Calculated properties

titanium dioxide (TiO2) (P4_2/mnm), (101) slab, rutile structure, 17.4 Å thick slab, O-terminated on both sides, relaxed in a (1×1) surface cell, cleaved between atomic planes 0.97 Å apart by r²SCAN (remark: may depend on the slab's thickness; may be a surface state) => depth of the highest filled level below the vacuum level 6.93 eV